First-principles data

Calculations on CH3CH2CH2CH* → CH3CH2CH2C* + H* on Rh(100) with harmonic transition-state theory on optB88-vdW//rev-vdW-DF2 (remark: the same calculation in rev-vdW-DF2 missed its lab check on barriers) yield a log10(k1/s⁻¹), forward step, T = 200 °C of 12.8, a log10(k1/s⁻¹), forward step, T = 300 °C of 12.9, a log10(k1/s⁻¹), forward step, T = 400 °C of 12.9 and a log10(k_rev/s⁻¹) at 300 °C, per site at unit coverages of 5.3.
With r²SCAN+rVV10, we obtain for the removal of one surface atom as SiCl3(g) on hexagonal 4H-SiC(11-20), initially bare, with Cl adsorbed at 11.2 per nm² (1.07 nm² cell) (remark: not checked against measurements; a rebuilt layer, which a real surface needn't reach; an upper bound) an energy cost of removal at the easiest site found, with any ligands abstracted from the surface of 2.67 eV.
Calculations on the elementary step SiH3N(CH3)2* ⟶ N(CH3)2* + SiH3* on NbSi2(10-12) (Si termination) precovered with 7.8 CH3/nm² (1.53 nm² cell) with harmonic transition-state theory on optB88-vdW//rev-vdW-DF2 (remark: the same calculation in rev-vdW-DF2 missed its lab check on clean surfaces' barriers; the surface itself rearranges; the saddle has no imaginary mode on a rigid slab; the layer rearranges into a higher form than its reference, and a lower one may exist; may include a further rebuilding of the surface; may be too fast, as any rise to the separated fragments isn't counted) yield a log10(k1/s⁻¹), forward step, T = 200 °C of -7.7, a log10(k1/s⁻¹), forward step, T = 300 °C of -4.8 and a log10(k1/s⁻¹), forward step, T = 400 °C of -2.7.
With r²SCAN ΔSCF, we obtain for a vacancy on the indium sublattice complexed with sulfur at the phosphorus position in ZB InP (charge -2, atom: In with 1 S at 2.55 Å and 3 P at 2.56 Å, 2.5 Å from the defect) (remark: such values missed their lab check, which had only other elements; one k-point can split like atoms by about 0.3 eV) an In 3d core-level shift relative to the perfect crystal of -0.19 eV, an initial-state component of the indium 3d XPS chemical shift, referenced to the defect-free host of -0.25 eV and a screening contribution to the In 3d binding-energy shift with respect to the pristine crystal of 0.06 eV.
Calculations on the reaction O-Ti(C5H5)(NMe2)2* + O3 → O-Ti(NMe2)2(C5H5O3)* (oxidant's insertion; following O-H* + TiCp(NMe2)3 → O-Ti(C5H5)(NMe2)2* + HNMe2; the grafted Ti is bonded to one O of the surface) on silanol-terminated SiO2(101) in the α-cristobalite structure, αOH = 4.9 OH/nm² (single silanols only) (1.63 nm² cell) with RPBE//r²SCAN+rVV10 (remark: not checked against measurements) yield an energy of reaction, from isolated reactants to product of -0.17 eV and a best-site reaction energy, separated reactants to product (best of the sites found) of -0.50 eV.
With dielectric-dependent r²SCAN hybrid on r²SCAN geometries, we obtain for substitutional Cu on the Si site at the interstitial-type Frank partial dislocation in Si in Fd-3m, #227 (Burgers vector 1/3⟨111⟩, line along ⟨110⟩, fault plane (111), core structure: 5/7 ring, with every atom fourfold, one defect per 15.4 Å of line) (remark: the same calculation in r2SCAN missed its lab check) a defect–dislocation binding energy for q = -1, positive for attraction of 2.24 eV.
With r²SCAN+rVV10, we obtain for GaN in the NaCl (B1) structure containing 12.5% lithium and 12.5% tantalum on the metal sites (stress-free, one quasi-random Ga36Li6Ta6N48 cell) (remark: not checked against measurements) an a lattice parameter of 4.253 Å.
Calculations on an individual Sb adatom at the Cu(111) B-step with triangular microfacets with transition-state theory on r²SCAN+rVV10 (remark: this method missed its lab check on barriers; the prefactor is assumed, and may be tenfold off; only a scale, as the barrier is under 3 kT) yield a per-path rate constant for interlayer exchange down the step at 25 °C of 7.1e+11 s⁻¹, a per-path rate constant for interlayer exchange down the step at 100 °C of 8.4e+11 s⁻¹, a per-path rate constant for interlayer exchange down the step at 250 °C of 1e+12 s⁻¹ and a per-path rate constant for interlayer exchange down the step at 400 °C of 1.1e+12 s⁻¹.
Calculations on an O vacancy near the interface of orthorhombic Hf0.5Zr0.5O2(100) on amorphous SiO2 (5.0 Å into the amorphous SiO2 from interface 1, total charge 0, reaction: Si-Si + HF → Si-F + H-Si) with r²SCAN + harmonic transition-state theory (remark: one path at one site in one model; may include a change elsewhere in the stack; only H's modes are counted; no tunnelling; not checked against measurements) yield a deuterium kinetic isotope effect (kH/kD) on the forward rate constant at 125 °C of 4.0, a deuterium kinetic isotope effect (kH/kD) on the forward rate constant at 400 °C of 2.4, a KIE (kH/kD) of the reverse reaction at 125 °C of 2.6 and a KIE (kH/kD) of the reverse reaction at 400 °C of 1.9.
With LAK on r²SCAN geometries, we obtain for an O atom (bonded to 3 In and 1 Zn; 2.97 Å from the defect) at interstitial H (charge -1; as a hydroxyl; nearest metals In at 2.7 Å, Zn at 2.7 Å, Zn at 2.7 Å, Ga at 2.9 Å and Zn at 3.0 Å) in amorphous indium gallium zinc oxide with an atomic ratio of In:Ga:Zn = 2:1:2 (remark: such values missed their lab check; a learned potential made the glass; metals trap two of the electrons, and in HSE06 such forms are almost never as stable as charge +1; includes a lasting rearrangement of the glass) a ¹⁷O QCC (C_Q) of 3.99 MHz.
Calculations on tantalum at the hafnium position complexed with aluminum at the zirconium position in HfZrO4 in Pc, #7 (polar orthorhombic phase, Hf and Zr in alternate (001) planes, charge +1, spin 1/2, about C1 symmetry, nucleus: Zr with 7 O at 2.04 to 2.48 Å, 2.48 Å from the atom with the most spin) with PBEsol on HSE06 geometries (remark: hardly checked against measurements for such a metal; a lower, rearranged state exists; the isotropic part is numerically unsure by about 3 MHz; the isotropic part lacks core polarization) yield a ⁹¹Zr isotropic hyperfine coupling constant of 5.04 MHz.
With DD-RSH-CAM, we obtain for Mg on Pb's site in rock-salt PbSe in Fm-3m (remark: this method missed its lab check) an only stable charge state of 0.00 e.
Calculations on Ba-substituted polar orthorhombic ZrO2 with Ba on 6.25% of cation sites and 3.12% of the O sites vacant to compensate it ((001) film at -2% biaxial strain, one quasi-random Zr30Ba2O62 cell, uniform polarization reversal with oxygen crossing the cation planes, through Pbcm) with DFT-PBEsol (remark: not checked against measurements) yield a transition-state energy for polarization switching, relative to the initial polar state of 104.8 meV per formula unit, an energy difference between the reversed and initial states at fixed dopant positions of 0.1 meV per formula unit and a half of the polarisation reversal 2P_s along the c-axis of 57.9 μC cm⁻².
Calculations on Si diffusion along the coincidence interface of Mo(110) with Ti-terminated TiN(111) (matched at 14:13 surface cells, rotated by 0.8°, TiN strained by 0.2% and -2.7%) with DFT-r2SCAN (remark: this method missed its lab check; an idealized interface) yield a total activation energy for diffusion along [-111] of 3.98 eV and a total activation energy for diffusion along [1-12] of 3.98 eV.
With DFT-PBEsol, we obtain for random substitution of aluminum by tungsten in Al in Fm-3m, #225 (12.0 per 100 lattice sites) a crystal density of 4.86 g/cm^3 and a relative volume difference from the pristine crystal with the same number of sites (uncertain by 0.5 percentage points or more) of -3.3 %.
With PBEsol on rescaled r²SCAN geometries, we obtain for N trapped at a vacancy of C in W2C in P-31m (the lowest of the inequivalent C sites, N next to 6 W, including the vacancy's formation, N taken from NH3 with release of H2, removed C referred to the pure element) (remark: not checked against measurements) a heat of solution without zero-point correction of 0.88 eV and an energy of solution corrected for zero-point vibrations using r2SCAN frequencies of 0.48 eV.
With DFT-r2SCAN, we obtain for Pb on Si's site in Si2CN4 in Aea2 a lead Bader net charge at a total defect charge of 0 of 1.81 e, a lead Bader net charge at a total defect charge of -1 of 1.42 e and a lead Bader net charge at a total defect charge of -2 of 1.24 e.
With HSE06 ΔSCF on r²SCAN geometries, we obtain for an O atom (neighbours Zn at 1.96 Å (which has 4 O), In at 2.11 Å (5 O), In at 2.17 Å (4 O), In at 2.37 Å (6 O); 2.52 Å from the defect) at an O vacancy (charge +2; the missing O was bonded to 4 In; nearest metals In at 2.2 Å, In at 2.3 Å, In at 2.4 Å, In at 2.8 Å and Zn at 3.2 Å) in amorphous InZnO_x (In/Zn = 1/1) (remark: not checked against measurements; a learned potential made the glass; without the cell's charged background, about 0.2 eV higher per unit of positive charge) an O 1s XPS binding energy shift vs. the mean over O atoms in the defect-free film of 1.03 eV.
With r²SCAN+rVV10//rev-vdW-DF2, we obtain for dissociation of adsorbed Co(CH2CHCH2)(CO)3 into Co(CH2CHCH)(CO)3* and H* on Si-terminated CoSi2(111) bearing 2.7 N(CH3)2 per nm² (1.49 nm² cell) (remark: the same calculation in rev-vdW-DF2 missed its lab check on clean surfaces' barriers) an activation energy (Ea) relative to the adsorbed reactant state of 0.21 eV.
Calculations on the gas-phase ion-pair formation e⁻ + MgCp(SiMe3) → Mg(SiMe3)⁺ + Cp⁻ + e⁻ with PBE0-D3(BJ)//ωB97X-D3(BJ) (remark: not checked against measurements) yield a thermochemical onset at 0 K of 7.56 eV.
Calculations on carbon at the oxygen position complexed with carbon at the oxygen position in monoclinic ZrO2 in P21/c, #14 (charge -1, spin 1/2, on the O site with 4 Zr at a mean 2.21 Å and the O site with 3 Zr at a mean 2.09 Å, about C1 symmetry, nucleus: Zr with 6 O at 2.03 to 2.51 Å and 1 C at 2.26 Å, 2.26 Å from the atom with the most spin) with DD-PBE0 on HSE06 geometries (remark: not checked against measurements; this charge is never the stable one) yield an e²qQ/h (⁹¹Zr) of 38.4 MHz.
With DFT-r2SCAN, we obtain for a pair of substitutional aluminum (replacing tungsten) and interstitial oxygen atoms in W in Im-3m, #229 (108-site supercell, 4.28 Å apart, sharing 1 host neighbour, O beside 4 W) (remark: not checked against measurements; the interaction reaches far, so further shells and periodic images may matter) a binding energy (positive for attraction) of 0.003 eV.
With DFT (LDA), we obtain for an antiparallel bilayer of GaSe-type InS in AbbA BaaB stacking (sites lettered from the bottom, anions in capitals) (remark: not checked against measurements) a perpendicular distance between facing atomic planes of neighbouring layers of 2.858 Å, an interlayer shear mode frequency in the rigid-layer approximation of 15.1 1/cm and a layer-breathing mode (LBM) frequency for rigid layers of 29.2 1/cm.
With ωB97M-V/SMD//B3LYP-D4, we obtain for the wet-etch reaction in which aqueous NH2O⁻ breaks the Si-Si bond of silicon modeled as a SiH2(OH)-SiH3 cluster (3 further explicit waters, etchant at 1 mol/L, associative path) (remark: this method missed its lab check) a G_rel of the reactant complex (RC) at 25 °C, with the infinitely separated reactants set to zero of -17.4 kJ mol⁻¹, a ΔG of TS1 for Si-O bond formation at 25 °C with respect to the separate reactants of 9.7 kJ mol⁻¹, a free energy of intermediate 1 (adduct) at 25 °C with respect to the separated reactants of -14.5 kJ mol⁻¹, a Gibbs energy change from the separated reactants to transition state 2 (Si–Si bond scission) at 25 °C of 7.4 kJ mol⁻¹, a G(INT2) − G(separated reactants) at 25 °C (bond broken, new group on the center) of -12.3 kJ mol⁻¹ and a ΔG(TS3, H transfer) vs. separated reactants at 25 °C of -7.5 kJ mol⁻¹.
Calculations on copper in an interstitial position complexed with scandium at the hafnium position in monoclinic HfO2 (net spin 0 μB at charge 0 and 1 μB at charge -1, in a metastable form at charge 0) with HSE06 + one-dimensional multiphonon theory (remark: one charge is never the lowest (negative U); from an extrapolated curve; such values missed their lab check badly, and real capture can be far faster) yield an electron capture cross-section σn at room temperature via direct multiphonon emission, defect charge q = 0 before capture of 6.7e-15 cm², an electron capture cross-section σn at 150 K via direct multiphonon emission, defect charge q = 0 before capture of 5.2e-15 cm², an electron capture cross-section σn at 450 K via direct multiphonon emission, defect charge q = 0 before capture of 7.7e-15 cm², a direct multiphonon electron capture coefficient at room temperature for the defect in charge state 0 of 6.2e-08 cm³/s and a local Arrhenius activation energy of the electron-capture cross-section σn at about 300 K, trap charge 0 before capture of 0.01 eV.
With ωB97M-V//ωB97X-D3(BJ), we obtain for the gas-phase dissociative ionization e⁻ + Te(OiPr)2 → Te(OiPr)⁺ + OiPr + 2 e⁻ (remark: not checked against measurements) a thermochemical onset at 0 K of 10.49 eV.
With HSE06+D3(BJ), we obtain for a near-interface hydrogen interstitial in a-HfO2/ML-WSe2 (0.4 Å into the monolayer WSe2 from interface 2, bonded to 1 O at charge +1, bonded to 1 Hf at charge -1) (remark: one site in one model) a net spin polarization N↑ − N↓ in charge state 0 of 1 μ_B, a shortest bond length of the H atom, to Se, charge state 0 of 1.554 Å, an IAO partial charge on H (charge state 0) of 0.00 e and a largest Hirshfeld-projected spin on any one atom, an W atom, charge state 0 of 0.56 μ_B.
With PBE0-D3(BJ)//ωB97X-D3(BJ), we obtain for the gas-phase abstraction Al(CH3CH(CH3)O)(CH3)2 + O → Al(CH3CH(CH2)O)(CH3)2 + OH (remark: the same calculation in ωB97M-V missed its lab check on activation energies; the saddle lies below the separated products) an activation enthalpy ΔH‡ at 298 K for the triplet pathway from isolated reactants of -149.7 kJ mol⁻¹.
Calculations on the aqueous conversion of [WOF3(OH)(H2O)]⁻ (distorted octahedral, doublet) to [WOF3(OH)]⁻ (trigonal bipyramidal, doublet) (balanced by liquid water) with LC-ωPBE-D3(BJ)/SMD//B3LYP-D4 with no outer waters (remark: not checked against measurements) yield a standard Gibbs free energy change at 25 °C of 1.4 kJ mol⁻¹.
Calculations on gaseous W(CO)5(PMe3)⁺ (doublet, cation of: pentacarbonyl(trimethylphosphine)tungsten) with ωB97X-D3(BJ) yield a Hirshfeld atomic charge of W of 0.09 e, a lowest Hirshfeld charge on any carbonyl ligand of 0.09 e, a Hirshfeld charge of the most positive CO ligand of 0.11 e, a Hirshfeld charge of the P(CH3)3 ligand of 0.46 e, a Hirshfeld spin population ρ_spin(W) of 0.63 and a min. Hirshfeld spin on one CO ligand of 0.06.
With RPBE//rev-vdW-DF2, we obtain for adsorbed CH2NH2 on Al/Ru-terminated RuAl(110) (remark: the same calculation in rev-vdW-DF2 missed its lab check) a formation energy relative to CH4(g), NH3(g) and H2(g) of 1.13 eV.
With optB88-vdW//rev-vdW-DF2, we obtain for the reaction Mo(CH2CHCH2)Cp(CO)2* + H* → Mo(CH2CHCH2)(CO)2* + CpH* on Mo(110) precovered with 11.4 H per nm² (1.75 nm² cell) (remark: the same calculation in rev-vdW-DF2 missed its lab check on clean surfaces' barriers; an adsorbed state may be short-lived; the barrier may be too high, as the path starts above the reactants' lowest state; only an estimate, as no saddle converged) an activation energy relative to the separately adsorbed reactants of 2.79 eV.